Computed values

BaAgF6 (space group No. 166) was studied in DFT (r2SCAN), where its crystal density equals 5.04 g/cc, its energy relative to the most stable decomposition products equals 11 meV atom⁻¹, its E_coh per atom equals 3.51 eV/atom and its density of states at the Fermi level equals 0.40 per eV per atom.

The (102) surface plane of FeB-type TiB was studied in DFT (r2SCAN), where its work function φ equals 4.2 eV.

2H delafossite AgAlO2 was studied in DFT-PBEsol, where its crystal density equals 6.32 g/cc and its energy relative to the most stable decomposition products equals -53 meV atom⁻¹.

Within B3LYP, Nb9As2S10 (space group No. 189) is found to have a maximum atomic magnetic moment μ_max of 0.14 μB and a μ_0M_s of 0.03 T.

Mg3Pd20Si6 (space group No. 139) was studied in DFT (r2SCAN), where its heat of formation equals -0.6 eV/atom.

Mg4Sc3Sb2N9 (space group No. 12) was studied in r2SCAN+rVV10, where its heat of formation equals -1.1 eV/atom.

Within DFT (r2SCAN), Ca3Ni2GeSi3O15 (space group No. 2) is found to have a bulk elastic modulus of 142 GPa.

NaTcO3 (space group No. 11) was studied in DFT (r2SCAN), where its crystal density equals 5.19 g/cc, its energy relative to the most stable decomposition products equals 28 meV atom⁻¹, its E_coh per atom equals 4.92 eV/atom and its density of states at the Fermi level equals 0.14 per eV per atom.

Within DFT (r2SCAN), Li4TaNb3O12 (space group No. 146) is found to have an atomic volume of 11 Å^3/atom.

Within r2SCAN+rVV10, Cu3VTe4 (space group No. 156) is found to have an atomic volume of 24 Å^3/atom.

Within r2SCAN+U, WO3 (space group No. 62) is found to have a magnetic moment of 0.0 Bohr magnetons per atom.

Within r2SCAN+rVV10, Cd2RuCl6 (space group No. 58) is found to have a calculated E_gap of 1.4 eV.

The (0001) surface plane of ScTa2N2 (space group No. 166) was studied in DFT (r2SCAN), where its surface energy γ equals 2.9 J m-2.

The (001) surface plane of CuPt2O3 (space group No. 10) (slab: large) was studied in DFT (r2SCAN), where its *H2O adsorption energy ΔE from r2SCAN equals -0.93 eV, its *NH3 adsorption energy ΔE from r2SCAN equals -1.36 eV and its r2SCAN adsorption energy difference (H2O minus NH3) equals 0.44 eV.

InTe (space group No. 194) was studied in the study of doping limits (r2SCAN+rVV10, against HSE06's band edges), where its p-type Fermi level limit above Ev equals -0.61 eV.

Within DFT (r2SCAN), the (111) surface of GaSi23 (space group Pm-3n) (remark: on the Si side of (111), nearest to Si) is found to have a r2SCAN H2(g) dissociative chemisorption barrier of 0.07 eV and a r2SCAN transition-state energy for H2 dissociation of 0.07 eV.

Within HSE06 with spin-orbit coupling, Y2Bi4O8Te (space group No. 65) is found to have an Eg(HSE06) − Eg(HSE06+SOC) of 0.10 eV.

Within DFT-PBEsol, LiTcP (space group No. 129) is found to have a bulk elastic modulus of 89 GPa.

Cu2CoSiO4 (space group No. 31) was studied in r2SCAN+U, where its heat of formation equals -1.6 eV/atom.

Within DFT (r2SCAN), the (11-21) surface plane of LiSrAl2N3 (space group No. 194) (remark: may be polar) is found to have a surface energy γ of 0.7 J m-2.

CaTe (space group No. 216) was studied in r2SCAN+rVV10, where its crystal density equals 3.19 g/cc and its E_coh per atom equals 3.96 eV/atom. In the lab, CaTe (B1, Fm-3m) shows a density of 4.33 g/cm³. In the lab, CaTe (Fm-3m) shows a cohesive energy of 662 kJ/mol (heats of formation).

Within DFT (r2SCAN), MgZnSi2P4 (space group No. 82) is found to have an atomic volume of 20 Å^3/atom.

Within DFT (r2SCAN), PtGeAs (space group No. 198) is found to have a magnetic moment of 0.0 Bohr magnetons per atom.

gamma-brass Cu5Zn8 was studied in DFT (r2SCAN), where its heat of formation equals -0.1 eV/atom. Experiment gives it a formation enthalpy of -158 kJ/mol, or -0.126 eV/atom (298 K).